* H interstitial near where Al₂O₃ meets the (0001) face of Al₀.₂₅Ga₀.₇₅N, 4.8 Å into the amorphous Al2O3 from interface 1, the Ga face, (0001), of Al0.25Ga0.75N against Al2O3, bonded to 1 O at charge +1, bonded to 1 Al at charge -1: hybrid DFT (HSE06) (remark: one site in one model; one charge is only metastable; the H stays a proton, with its electrons on the stack's own atoms; this method missed its lab check) (+1/0) charge transition level above the VBM of Al₀.₂₅Ga₀.₇₅N 4.66 eV, trap depth below the Al₀.₂₅Ga₀.₇₅N conduction band edge, +1/0 transition -0.95 eV, Et − Ev (+1/0), a-Al₂O₃ 5.27 eV, Ec − E(+1/0), amorphous Al₂O₃ 0.17 eV
* gallium vacancy near the interface of Si₃N₄ with the two polar faces of Al₀.₂₅Ga₀.₇₅N, 0.7 Å into the Al0.25Ga0.75N from interface 1, the metal face, (0001), of Al0.25Ga0.75N against Si3N4, at a site bonded to 4 N: DFT (r2SCAN) (remark: one site in one model; a metastable level in HSE06; the same calculation in HSE06 missed its lab check) (0/-1) charge transition level above the VBM of Al₀.₂₅Ga₀.₇₅N 1.20 eV
* N vacancy near the SiO₂/polar-Al₀.₂₅Ga₀.₇₅N interfaces, 0.7 Å into the Al0.25Ga0.75N from interface 2, the N face, (000-1), of Al0.25Ga0.75N against SiO2, at a site bonded to 1 Al + 2 Ga + 1 Si: HISS (remark: one site in one model; a metastable level in HSE06; the defect moves or rebonds away from this site; includes a wider rearrangement of the stack; its rebonding leaves an atom further out short of a bond; the same calculation in HSE06 missed its lab check) (+3/+2) charge transition level above the VBM of Al₀.₂₅Ga₀.₇₅N 2.40 eV, (+2/+1) charge transition level above the VBM of Al₀.₂₅Ga₀.₇₅N 0.99 eV